Task: estimate the r2SCAN result for platinum monosilicide (PtSi) in No. 140.
Answer: optical reflectivity R at 450 nm 42 %, optical reflectivity R at 550 nm 34 %, optical reflectivity R at 633 nm 27 % and optical reflectivity R at 650 nm 26 %

Task: estimate the r2SCAN result for As2BaIr2 in No. 15.
Answer: minimum Ir–As interatomic distance 2.38 Å and minimum Ba–As interatomic distance 3.31 Å